Experiment gives GaAs0.5P0.5 (alloy, F-43m) a thermal conductivity of 0.14 W/(cm K) (polycrystal, 273 K, Te-, Se- or Si-doped, n = 2-4e18 cm-3). At the PBEsol level, CuAu-ordered GaAs0.5P0.5 shows a mean phonon thermal conductivity κph at a temperature of 300 K of 38.26 W m⁻¹ K⁻¹, a κ_lat ⊥ c at 300 K of 40.18 W m⁻¹ K⁻¹, a lattice thermal conductivity κL along c at 300 K of 34.41 W m⁻¹ K⁻¹ and an average κL at 300 K (isotopically pure) of 39.13 W m⁻¹ K⁻¹. At the r2SCAN level, hafnium tantalum tungsten silicide (Hf4TaW3Si4) (I-42m) (-2.25% equibiaxial strain in (001)) (remark: without LO-TO splitting) shows an ω_max(Γ) of 392 cm⁻¹. According to r²SCAN+D3(BJ), Sr2H4SeS3 (Cm) (under uniaxial strain of -1% in the [001] direction) has a largest S–ligand distance in the first coordination shell of 1.342 Å and an average transverse strain of 0.357 %. At the r2SCAN level, HfTi2GeO8 (Pmmm) shows a crystal density of 6.118 g cm⁻³, a nearest-neighbor distance averaged over all atoms of 1.947 Å, a unit-cell parameter a of 3.005 Å, a b-axis length of 6.545 Å, a unit cell dimension c of 6.553 Å and an avg. NN distance at the Ti site (6 neighbors) of 1.969 Å. At the HSE06 level, ordered Sn0.125Ge0.125Si0.75 (Pmm2) (under +3% shear between [010] and [001]) shows a computed energy band gap of 0.7 eV. At the SevenNet-l3i5 (machine-learned potential) level, NbTiMo4 (Cmmm) shows a K0 of 211 GPa. According to BLYP, NaScCdCl6 (P3) (remark: doubtful) has a direction-averaged hole mass mh (harmonic mean) of 2.213 m_0. According to r2SCAN, indium gallium aluminum phosphide (InGaAl4P6) (P3m1) ((0001)-plane biaxial strain: -3%, cell clamped out of plane) has a total (electronic + ionic) dielectric constant of 10. According to HSE06, Ca5B3O9F (Cm) (under uniaxial strain of +1.5% in the [010] direction) has a computed energy band gap of 6.0 eV. According to PBEsol+D3, Cu3AgCl4 (I-42m) has a direction-averaged hole mass mh (harmonic mean) of 1.214 m_0. Experimentally, SiO2 (phase not stated) at ambient pressure has a band gap of 9.0 eV (indirect). At the DD-RSH-CAM level, SiO2 (Ibam) (at 6 GPa) shows a computed energy band gap of 9.7 eV. According to r2SCAN, zirconium titanium nitride (ZrTi5N6) (P-3m1) has a computed energy band gap of 0.0 eV. According to r²SCAN+D3(BJ), GaCl2I (C2/m) has a cell volume per atom of 34 Å3/atom. At the r2SCAN level, diamond-cubic Ge (at 3 gigapascals) shows a computed energy band gap of 0.6 eV. At the PBEsol level, intermetallic TiMn2Ga (Fm-3m) (-1.2% equibiaxial strain in (001)) (remark: without LO-TO splitting) shows an ω_max(Γ) of 299 cm⁻¹. At the r2SCAN level, ordered BeSe0.5Te0.5 (I-42d) (remark: without LO-TO splitting) shows an ω_max(Γ) of 568 cm⁻¹. According to PBEsol, Cs4HgP2 (R-3m) has a cell volume per atom of 43 Å3/atom. At the vdW-DF-C09 level, intermetallic NiCu2 (I4/mmm) (under uniaxial strain of -2.4% in the [110] direction) (remark: without LO-TO splitting) shows an ω_max(Γ) of 268 cm⁻¹. According to M05-2X, W3Se2Te4 (P3m1) has a computed smallest valence-to-conduction band gap at the same k-point of 2.421 eV. At the MS-B86bl level, intermetallic TaMoAu2 (Cmmm) shows a cell volume per atom of 16 Å3/atom. According to PBEsol, intermetallic MnPb2 (I4/mcm) (remark: not the ground state) has a cell volume per atom of 22 Å3/atom. At the r2SCAN level, calcium gold antimonide (CaAuSb) (P6_3mc) (under uniaxial strain of -1.2% in the [1-100] direction) shows an average transverse strain of 0.473 %. At the HSE06 level, ordered Sn0.4Ge0.6S0.4Te0.6 (Cm) (under uniaxial strain of -0.5% in the [100] direction) shows a unit-cell parameter a of 7.668 Å, a b-axis length of 4.147 Å, a unit cell dimension c of 16.96 Å, a crystal density of 5.588 g cm⁻³, a nearest-neighbor distance averaged over all atoms of 2.675 Å and a d_min(Ge–first shell) of 2.446 Å. At the r2SCAN level, H4PbNCl3 (R3) (at 4 GPa) shows a cell volume per atom of 17 Å3/atom. According to LDA, intermetallic Y2ZrRh3 (P-3m1) has an E_form of -0.8 eV atom⁻¹. According to PET-OMat-S (machine-learned potential), intermetallic RuSn2 (I4/mcm) (+1.6% equibiaxial strain in (100)) (remark: without LO-TO splitting) has an ω_max(Γ) of 203 cm⁻¹. At the BEEF-vdW level, AlGa3N3As (Cm) shows an E_form of -0.3 eV atom⁻¹. At the r2SCAN level, Ga2AlP2As (P3m1) (+3.6% equibiaxial strain in (0001)) shows a cell volume per atom of 22 Å3/atom. According to SG4, CdIn2GeSb4 (I-42m) has a Hill shear modulus of 19.61 GPa, a Young's modulus E in the Hill approximation of 51.41 GPa, an elastic constant C11 of 63.50 GPa, an elastic constant C12 of 36.07 GPa, an elastic constant C13 of 36.91 GPa and an elastic constant C33 of 61.58 GPa. At the MS-PBEl level, intermetallic PdNi2Ga (P4/mmm) shows a net magnetization of 0.2 μB/atom. At the HSEsol level, In2N (R-3m) shows a density of states within about 0.2 eV of the Fermi energy of 0.221 states/eV per atom. At the HSE06 level, Sr6Bi3IBr2 (C2/m) shows a lowest q = 0 optical phonon frequency ν_opt (minus sign if imaginary) of 22.15 cm⁻¹.